We ran r2SCAN, from the elastic constants on AgTa2Te4 [Pm] and found that its longitudinal sound velocity v_l (polycrystalline average) is 3.15 km/s, its S-wave velocity V_S of the polycrystalline aggregate is 1.69 km/s and its elastic Debye temperature is 184 K.

When ScV2O6 [Cm] is calculated with r2SCAN+U, from the elastic constants, the longitudinal sound velocity v_l (polycrystalline average) is 5.20 km/s, the S-wave velocity V_S of the polycrystalline aggregate is 3.12 km/s and the elastic Debye temperature is 400 K.

We ran r2SCAN+U, from the elastic constants on PdV2O6 [P-1] and found that its longitudinal sound velocity v_l (polycrystalline average) is 5.28 km/s, its S-wave velocity V_S of the polycrystalline aggregate is 3.03 km/s and its elastic Debye temperature is 418 K.

We ran r2SCAN+rVV10, from the elastic constants on ZnInGaSe4 [I-4] and found that its longitudinal sound velocity v_l (polycrystalline average) is 3.75 km/s, its S-wave velocity V_S of the polycrystalline aggregate is 2.10 km/s and its elastic Debye temperature is 235 K.